| Compound | Case | Method | Remark | Result |
|---|---|---|---|---|
| gaseous WF6(PMe3)⁺ | doublet, in loosely held pieces, cation of: hexafluoro(trimethylphosphine)tungsten | ωB97X-D3(BJ) | - | zero-point energy E$_{ZP}$ 3.526 eV |
| gaseous TaFCl⁺ | triplet, cation of: chlorofluorotantalum | ωB97X-D3(BJ) | - | zero-point energy E$_{ZP}$ 0.084 eV |
| gaseous CF2Br2 | name: dibromodifluoromethane | ωB97X-D3(BJ) | - | zero-point energy E$_{ZP}$ 0.330 eV; lowest harmonic frequency 169 cm⁻¹; maximum harmonic vibrational wavenumber 1179 cm⁻¹ |
| gaseous Co(MeCp)2⁺ | singlet, cation of: bis(methylcyclopentadienyl)cobalt | ωB97X-D3(BJ) | - | zero-point energy E$_{ZP}$ 6.237 eV |
| gaseous InMe(SiH3) | name: methyl(silyl)indium | ωB97X-D3(BJ) | - | zero-point energy E$_{ZP}$ 1.609 eV |
| gaseous WF3Cl3 | name: trichlorotrifluorotungsten | ωB97X-D3(BJ) | - | zero-point energy E$_{ZP}$ 0.312 eV; lowest harmonic frequency 94 cm⁻¹; maximum harmonic vibrational wavenumber 719 cm⁻¹ |
| gaseous Re(OH)2 | name: dihydroxorhenium | ωB97X-D3(BJ) | a ground state's spin is unsure | zero-point energy E$_{ZP}$ 0.699 eV; lowest harmonic frequency 63 cm⁻¹; maximum harmonic vibrational wavenumber 3878 cm⁻¹ |
| gaseous SbCl2(NHMe)⁻ | doublet, anion of: dichloro(methylamido)antimony | ωB97X-D3(BJ) | - | zero-point energy E$_{ZP}$ 1.518 eV |
| gaseous CoI3 | name: cobalt triiodide | ωB97X-D3(BJ) | - | zero-point energy E$_{ZP}$ 0.059 eV |
| gaseous IrCp(C2H4)(CO)⁻ | doublet, anion of: carbonyl(cyclopentadienyl)(ethylene)iridium | ωB97X-D3(BJ) | the ion is at best metastable | zero-point energy E$_{ZP}$ 3.939 eV |
| gaseous HfCl2(NH2)⁺ | singlet, cation of: amidodichlorohafnium | ωB97X-D3(BJ) | - | zero-point energy E$_{ZP}$ 0.757 eV; lowest harmonic frequency 72 cm⁻¹; maximum harmonic vibrational wavenumber 3593 cm⁻¹ |
| gaseous In(OAc)3⁻ | doublet, anion of: tris(acetato)indium | ωB97X-D3(BJ) | - | zero-point energy E$_{ZP}$ 4.143 eV |